crystal, space group, method, result
NaCrSSe, "R3m, No. 160", revPBE, calculated E_gap 1.0 eV
scandium orthoaluminate, "C2/c, No. 15", DFT-PBE, electron effective mass 2.36 mₑ